Computed values

| compound | functional | Hirshfeld charge on the Ta in the first product [e] | C-H distance (new bond in the second product) [Å] | C-H Mayer bond order (new bond in the second product) | Hirshfeld charge on the C in the second product [e] |
|---|---|---|---|---|---|
| the gas-phase abstraction Ta(CH3)3Cl2 + CH3 → Ta(CH2)(CH3)2Cl2 + CH4 | ωB97X-D3(BJ) | 0.65 | 1.10 | 1.00 | -0.17 |